{"compound": "amorphous indium gallium oxide with an atomic In:Ga ratio of 3:1", "system": "O atom (bonded to 3 In; 2.84 Å from the defect) at interstitial H (charge -1; as a hydroxyl; nearest metals Ga at 2.4 Å, In at 2.4 Å, In at 2.5 Å, In at 2.7 Å and In at 3.5 Å)", "method": "LAK on r2SCAN geometries", "remark": "such values missed their lab check; a learned potential made the glass; metals trap two of the electrons, and in HSE06 such forms are almost never as stable as charge +1; includes a lasting rearrangement of the glass", "oxygen-17 quadrupolar coupling C_Q [MHz]": 5.42}
{"compound": "amorphous oxide with a metal composition of In:Ga:Zn = 4:1:1", "system": "O atom (bonded to 2 In and 2 Ga; 2.86 Å from the defect) at an O vacancy with one H 4.1 Å away (charge -1; as H on metal; the missing O was bonded to 3 In and 1 Ga; the metals nearest to the vacant site are In at 1.6 Å, In at 1.7 Å, In at 2.5 Å, In at 3.3 Å and In at 3.4 Å)", "method": "DFT-r2SCAN", "remark": "such values missed their lab check; a learned potential made the glass; it may ionize in a larger cell; metals trap two of the electrons, and in HSE06 such forms are almost never as stable as charge +1", "oxygen-17 quadrupolar coupling C_Q [MHz]": 3.81, "asymmetry parameter η of the electric field gradient tensor": 0.42}
{"compound": "amorphous gallium zinc oxide with an atomic Ga:Zn ratio of 1:2", "system": "O atom (bonded to 2 Ga and 1 Zn; to 2 Ga and 2 Zn without the defect; 2.97 Å from the defect) at interstitial H (charge -1; as a hydroxyl; nearest metals Zn at 2.5 Å, Zn at 2.6 Å, Ga at 2.7 Å, Zn at 2.7 Å and Ga at 2.7 Å)", "method": "DFT-r2SCAN", "remark": "such values missed their lab check; a learned potential made the glass; metals trap two of the electrons, and in HSE06 such forms are almost never as stable as charge +1; includes a lasting rearrangement of the glass", "oxygen-17 quadrupolar coupling C_Q [MHz]": 4.03, "asymmetry parameter η of the electric field gradient tensor": 0.75}
{"compound": "amorphous indium gallium oxide with an atomic In:Ga ratio of 1:1", "system": "O atom (bonded to 1 In and 2 Ga; to 1 In and 3 Ga without the defect; 3.58 Å from the defect) at interstitial H (charge +1; as a hydroxyl; nearest metals Ga at 2.3 Å, Ga at 2.5 Å, In at 2.7 Å, In at 2.8 Å and Ga at 3.3 Å)", "method": "LAK on r2SCAN geometries", "remark": "such values missed their lab check; a learned potential made the glass; includes a lasting rearrangement of the glass", "oxygen-17 quadrupolar coupling C_Q [MHz]": 4.86}
{"compound": "amorphous oxide with a metal composition of In:Ga:Zn = 1:3:6", "system": "O atom (bonded to 1 Ga and 3 Zn; 2.46 Å from the defect) at an O vacancy with one H 4.0 Å away (charge -1; as H on metal; the missing O was bonded to 2 Ga and 2 Zn; the metals nearest to the vacant site are Ga at 1.3 Å, Zn at 1.8 Å, Zn at 2.0 Å, Zn at 3.1 Å and Ga at 3.6 Å)", "method": "DFT-r2SCAN", "remark": "such values missed their lab check; a learned potential made the glass; metals trap two of the electrons, and in HSE06 such forms are almost never as stable as charge +1; includes a lasting rearrangement of the glass", "oxygen-17 quadrupolar coupling C_Q [MHz]": 1.12, "asymmetry parameter η of the electric field gradient tensor": 0.53}
{"compound": "amorphous indium gallium oxide with an atomic In:Ga ratio of 1:5", "system": "O atom (neighbours Ga at 1.88 Å (which has 4 O), Ga at 1.93 Å (5 O), Ga at 1.95 Å (5 O); 2.73 Å from the defect) at an O vacancy holding two H (charge 0; as two H on metals; the missing O was bonded to 1 In and 2 Ga; nearest metals Ga at 1.6 Å, Ga at 2.1 Å, In at 2.4 Å, Ga at 3.2 Å and Ga at 3.6 Å)", "method": "LAK on r2SCAN geometries", "remark": "such values missed their lab check; a learned potential made the glass", "oxygen-17 quadrupolar coupling C_Q [MHz]": 4.28, "asymmetry parameter η of the electric field gradient tensor": 0.12}
{"compound": "amorphous gallium zinc oxide with an atomic Ga:Zn ratio of 1:1", "system": "O atom (bonded to 2 Ga and 1 Zn; 3.08 Å from the defect) at an O vacancy (charge +2; the missing O was bonded to 1 Ga and 2 Zn; nearest metals Ga at 2.3 Å, Zn at 2.4 Å, Zn at 2.9 Å, Ga at 2.9 Å and Ga at 3.1 Å)", "method": "HSE06 on r2SCAN geometries", "remark": "such values missed their lab check; a learned potential made the glass", "oxygen-17 quadrupolar coupling C_Q [MHz]": 6.53}
{"compound": "amorphous gallium zinc oxide with an atomic Ga:Zn ratio of 2:1", "system": "O atom (bonded to 2 Ga and 1 Zn; 2.94 Å from the defect) at interstitial H (charge -1; as H on metal; nearest metals Ga at 1.5 Å, Ga at 3.3 Å, Zn at 3.3 Å, Ga at 3.3 Å and Ga at 3.4 Å)", "method": "DFT-r2SCAN", "remark": "such values missed their lab check; a learned potential made the glass; usually not the lowest form at this charge; includes a lasting rearrangement of the glass", "oxygen-17 quadrupolar coupling C_Q [MHz]": 5.67, "asymmetry parameter η of the electric field gradient tensor": 0.21}
{"compound": "amorphous oxide with a metal composition of In:Ga:Zn = 3:1:2", "system": "O atom (bonded to 1 In and 3 Zn; 2.67 Å from the defect) at an O vacancy (charge +2; the missing O was bonded to 2 In and 1 Zn; nearest metals Zn at 2.2 Å, In at 2.3 Å, In at 2.4 Å, Zn at 2.7 Å and In at 3.0 Å)", "method": "HSE06 on r2SCAN geometries", "remark": "such values missed their lab check; a learned potential made the glass; includes a lasting rearrangement of the glass", "oxygen-17 quadrupolar coupling C_Q [MHz]": 2.51}
{"compound": "amorphous indium gallium oxide with an atomic In:Ga ratio of 2:1", "system": "O atom (bonded to 3 In and 1 Ga at 1.92 to 2.39 Å), quenched sample no. 5, free of defects", "method": "HSE06 on r2SCAN geometries", "remark": "such values missed their lab check; a learned potential made the glass", "oxygen-17 quadrupolar coupling C_Q [MHz]": 2.71}
{"compound": "amorphous oxide with a metal composition of In:Ga:Zn = 2:1:2", "system": "O atom (bonded to 2 Ga and 2 Zn; 3.43 Å from the defect) at an O vacancy with one H 3.5 Å away (charge -1; as H on metal; the missing O was bonded to 2 In and 1 Zn; the metals nearest to the vacant site are In at 1.6 Å, Zn at 1.7 Å, Zn at 1.8 Å, In at 3.6 Å and Zn at 4.0 Å)", "method": "HSE06 on r2SCAN geometries", "remark": "such values missed their lab check; a learned potential made the glass; metals trap two of the electrons, and in HSE06 such forms are almost never as stable as charge +1", "oxygen-17 quadrupolar coupling C_Q [MHz]": 1.86}
{"compound": "amorphous In-Zn oxide (In:Zn = 1:2)", "system": "O atom (bonded to 1 In and 3 Zn; 3.96 Å from the defect) at interstitial H (charge -1; as a hydroxyl; nearest metals Zn at 2.3 Å, Zn at 2.4 Å, In at 2.8 Å, Zn at 3.0 Å and In at 3.0 Å)", "method": "LAK on r2SCAN geometries", "remark": "such values missed their lab check; a learned potential made the glass; it may ionize in a larger cell; metals trap two of the electrons, and in HSE06 such forms are almost never as stable as charge +1", "oxygen-17 quadrupolar coupling C_Q [MHz]": -1.21}
{"compound": "amorphous gallium zinc oxide with an atomic Ga:Zn ratio of 5:1", "system": "O atom (bonded to 3 Ga; 2.75 Å from the defect) at an O vacancy holding one H (charge +1; as H on metal; the missing O was bonded to 3 Ga; nearest metals Ga at 1.6 Å, Ga at 1.9 Å, Ga at 3.0 Å, Ga at 3.2 Å and Ga at 3.6 Å)", "method": "HSE06 on r2SCAN geometries", "remark": "such values missed their lab check; a learned potential made the glass; includes a lasting rearrangement of the glass", "oxygen-17 quadrupolar coupling C_Q [MHz]": 5.33}
{"compound": "amorphous oxide with a metal composition of In:Ga:Zn = 1:1:4", "system": "O atom (bonded to 1 In and 3 Zn; 3.95 Å from the defect) at interstitial H (charge +1; as a hydroxyl; nearest metals Zn at 2.3 Å, Ga at 2.6 Å, Ga at 2.7 Å, In at 2.9 Å and Zn at 2.9 Å)", "method": "DFT-r2SCAN", "remark": "such values missed their lab check; a learned potential made the glass", "oxygen-17 quadrupolar coupling C_Q [MHz]": 2.73, "asymmetry parameter η of the electric field gradient tensor": 0.03}
{"compound": "amorphous indium zinc oxide with an atomic In:Zn ratio of 2:1", "system": "O atom (bonded to 3 In at 2.05 to 2.12 Å), quenched sample no. 5, free of defects", "method": "HSE06 on r2SCAN geometries", "remark": "such values missed their lab check; a learned potential made the glass", "oxygen-17 quadrupolar coupling C_Q [MHz]": 5.82}
{"compound": "amorphous In-Ga-Zn oxide (In:Ga:Zn = 3:2:1)", "system": "O atom (bonded to 2 In and 2 Ga; 2.72 Å from the defect) at an O vacancy holding two H (charge 0; as two H on metals; the missing O was bonded to 2 In, 1 Ga and 1 Zn; nearest metals Zn at 1.7 Å, Ga at 2.0 Å, In at 2.8 Å, In at 2.8 Å and In at 3.2 Å)", "method": "HSE06 on r2SCAN geometries", "remark": "such values missed their lab check; a learned potential made the glass; includes a lasting rearrangement of the glass", "oxygen-17 quadrupolar coupling C_Q [MHz]": -2.37}
{"compound": "amorphous In-Ga-Zn oxide (In:Ga:Zn = 1:4:1)", "system": "O atom (bonded to 3 Ga; 2.85 Å from the defect) at an O vacancy holding one H (charge -1; as H on metal; the missing O was bonded to 2 Ga and 1 Zn; nearest metals Ga at 1.3 Å, Ga at 1.7 Å, Zn at 2.1 Å, Ga at 3.0 Å and Ga at 3.5 Å)", "method": "HSE06 on r2SCAN geometries", "remark": "such values missed their lab check; a learned potential made the glass; metals trap two of the electrons, and in HSE06 such forms are almost never as stable as charge +1", "oxygen-17 quadrupolar coupling C_Q [MHz]": 6.50}
{"compound": "amorphous InGaZnO4 with a low mass density of 5.24 g cm⁻³", "system": "O atom (bonded to 2 In, 1 Ga and 1 Zn; 3.38 Å from the defect) at an O vacancy (charge +2; the missing O was bonded to 1 In, 1 Ga and 1 Zn; nearest metals Ga at 2.4 Å, In at 2.5 Å, Zn at 2.6 Å, Ga at 2.8 Å and Zn at 3.3 Å)", "method": "LAK on r2SCAN geometries", "remark": "such values missed their lab check; a learned potential made the glass", "oxygen-17 quadrupolar coupling C_Q [MHz]": -1.99}
{"compound": "amorphous In-Zn oxide (In:Zn = 1:5)", "system": "O atom (bonded to 3 Zn; to 4 Zn without the defect; 2.48 Å from the defect) at interstitial H (charge +1; as a hydroxyl; nearest metals Zn at 2.2 Å, Zn at 2.3 Å, Zn at 2.5 Å, Zn at 2.8 Å and Zn at 2.9 Å)", "method": "LAK on r2SCAN geometries", "remark": "such values missed their lab check; a learned potential made the glass", "oxygen-17 quadrupolar coupling C_Q [MHz]": 3.84}
{"compound": "amorphous oxide with a metal composition of In:Ga:Zn = 3:1:1", "system": "O atom (bonded to 2 In and 2 Zn; 2.85 Å from the defect) at an O vacancy (charge 0; the missing O was bonded to 1 In and 2 Ga; nearest metals In at 1.5 Å, Ga at 1.6 Å, Ga at 2.4 Å, Zn at 2.7 Å and In at 3.4 Å)", "method": "LAK on r2SCAN geometries", "remark": "such values missed their lab check; a learned potential made the glass", "oxygen-17 quadrupolar coupling C_Q [MHz]": 2.68}
{"compound": "amorphous indium gallium oxide with an atomic In:Ga ratio of 1:2", "system": "O atom (bonded to 1 In and 2 Ga; 3.99 Å from the defect) at interstitial H (charge -1; as a hydroxyl; nearest metals Ga at 2.5 Å, In at 2.7 Å, Ga at 3.1 Å, In at 3.2 Å and Ga at 3.2 Å)", "method": "LAK on r2SCAN geometries", "remark": "such values missed their lab check; a learned potential made the glass; the structure isn't a minimum in HSE06; metals trap two of the electrons, and in HSE06 such forms are almost never as stable as charge +1; includes a lasting rearrangement of the glass", "oxygen-17 quadrupolar coupling C_Q [MHz]": 5.43}
{"compound": "amorphous oxide with a metal composition of In:Ga:Zn = 2:3:1", "system": "O atom (bonded to 1 In and 2 Ga at 1.82 to 2.26 Å) (the lower in coupling of 2 such), quenched sample no. 3, free of defects", "method": "HSE06 on r2SCAN geometries", "remark": "such values missed their lab check; a learned potential made the glass", "oxygen-17 quadrupolar coupling C_Q [MHz]": 5.09}
{"compound": "amorphous In-Ga-Zn oxide (In:Ga:Zn = 1:1:2)", "system": "O atom (bonded to 1 Ga and 3 Zn; 3.55 Å from the defect) at an O vacancy holding one H (charge -1; as H on metal; the missing O was bonded to 1 Ga and 2 Zn; nearest metals Zn at 1.6 Å, Ga at 1.7 Å, Zn at 2.1 Å, Zn at 3.2 Å and Ga at 3.3 Å)", "method": "LAK on r2SCAN geometries", "remark": "such values missed their lab check; a learned potential made the glass; it may ionize in a larger cell; metals trap two of the electrons, and in HSE06 such forms are almost never as stable as charge +1", "oxygen-17 quadrupolar coupling C_Q [MHz]": 1.85}
{"compound": "amorphous indium zinc oxide with an atomic In:Zn ratio of 5:1", "system": "O atom (bonded to 4 In; 3.11 Å from the defect) at interstitial H (charge -1; as H on metal; nearest metals In at 1.8 Å, In at 1.9 Å, In at 3.0 Å, In at 3.5 Å and Zn at 3.6 Å)", "method": "LAK on r2SCAN geometries", "remark": "such values missed their lab check; a learned potential made the glass; usually not the lowest form at this charge", "oxygen-17 quadrupolar coupling C_Q [MHz]": -1.21}